Calculated properties

- cesium oxide CsO3 in P2_1/c, (001)-oriented surface, 7.7 Å slab: SOGGA ionization energy 3.9 eV
- ZnCd4STe4(11-20) surface in R3m, 8.9 Å slab: vdW-DF2 ionization energy 5.6 eV
- Sr2MgBi2 intermetallic in Cmc2_1, (110)-oriented surface, 4.7 Å slab: HISS ionization energy 4.1 eV
- platinum tin niobium sulfide PtSn2Nb2S10 in Cm, freestanding sheet, N = 2 layers: DFT-LDA ionization energy 6.0 eV
- potassium sodium iodide K2NaI3 in Immm, (100)-oriented surface, 9.5 Å slab: r2SCAN meta-GGA ionization energy 5.7 eV
- Ga2TeSe in C2/m, freestanding sheet, N = 3 layers: PBEsol+D3(BJ) ionization energy 4.8 eV
- Mo4S5Se2Te, Sb incorporated on the Se sublattice (Sb(Se)) (site 2 of 2) in a sheet, 1 in every 8 substituted: DFT (PBEsol) (remark: doubtful) ionization energy 5.1 eV
- Ga2Ag2SSe3(100) surface in C2, 16.3 Å slab: rev-vdW-DF2 ionization energy 6.0 eV
- Ga5P3As2(100) surface in Imm2, 3.9 Å slab: DFT (PBEsol) ionization energy 5.4 eV
- rubidium thallium zinc antimonide RbTlZn2Sb2 in P-3m1, (11-20)-oriented surface, 6.8 Å slab: HSE06 hybrid DFT ionization energy 4.0 eV
- barium silicide Ba2Si in Pnma, (001)-oriented surface, 19.9 Å slab: HSE12s (remark: doubtful: the run may have ended in a false, metastable or unconverged electronic or spin state) ionization energy 2.1 eV
- Fr2AsOF5 in I4mm, (100) surface, 6.4 Å film: r2SCAN meta-GGA ionization energy 6.0 eV